Computed values

According to r²SCAN, triclinic In₆SnO₇(OH)₇ (space group No. 1) (wavelength: 633, thickness: 10) has a lowest plasma energy Ep over electric-field directions of 2.22 eV, a second-largest principal plasma energy ħω_p as a fraction of the largest of 0.91, a photon-energy span of the optically clear window above the lowest-lying plasmon mode of 3.63 eV, a R at 633 nm of 2 %, a plasmonic figure of merit −ε′/ε″ at 633 nm of 0.00 and a CIELAB L* of 23.
According to TASK, rhombohedral MgZn₃GaAsSe₄ (space group No. 160) has a calculated Eg,dir^TASK − Eg,fund^TASK of 0.00 eV.
According to r²SCAN, In4AsTe3 (space group Pm-3m) has a bulk elastic modulus of 51 GPa.
According to r²SCAN, rhombohedral Al₃CrS₆ (space group No. 146) has a maximum local magnetic moment of 2.71 Bohr magnetons, a Js of 0.00 T and a magnetic energy difference ΔE = E_other − EFM (lowest-energy other order) of -10 meV per magnetic atom.
At the r²SCAN level, TiO₂(H) (temperature: 300) shows a r2SCAN-BTE phonon thermal conductivity at 300 K, maximised over all directions of 8.94 W/m-K, a r2SCAN-BTE orientationally averaged lattice thermal conductivity at 300 K in the isotopically pure limit of 5.65 W/m-K, a 4-phonon to total scattering rate ratio for heat-carrying modes (phonon BTE, r2SCAN, 300 K) of 12.5 %, a Λ50 at 300 K (phonon BTE, r2SCAN) of 33.1 nm, a lattice thermal conductivity along the a axis at 300 K from the Boltzmann transport equation with r2SCAN of 3.98 W/m-K and a κL along b at 300 K (r2SCAN, phonon BTE) of 3.98 W/m-K. Experiment gives TiO2 (tetragonal) a thermal conductivity of 8.4 W/(m K) (single crystal, in the basal plane, 298 K).
At the r²SCAN+rVV10 level, rhombohedral NaScS₂ (space group No. 166) shows a bulk elastic modulus of 59 GPa.
At the r²SCAN level, cubic Li₃Mn₄CoNi₄Ge₄ (space group No. 215) shows a bulk elastic modulus of 130 GPa.
According to r²SCAN with the gap of VASP's r²SCAN, with independent particles, orthorhombic Pd₆Ga₂S₉ (space group No. 22) (gap: own, wavelength: 193, period: 100, width: 30, height: 150) has a film refractive index at 193 nm of 1.87 and an extinction coefficient k of the film at 193 nm of 1.54.